compound & system & functional & remark & average ICOHP between added O and its bonded Ge neighbors (2 in all, at least one more than 0.6 Å above it) [eV] & bond order (ICOBI) averaged over the bonds from added O to its Ge neighbours (2 bonded, one or more over 0.6 Å higher than the O) \\
\hline
initially bare Ge(100), with buckled dimers (p(2×2)), after adsorbing 18.8 O per nm² & 1.28 nm² cell & r²SCAN+rVV10 & a rebuilt layer, which a real surface needn't reach; from a provisional projection & -7.47 & 0.78 \\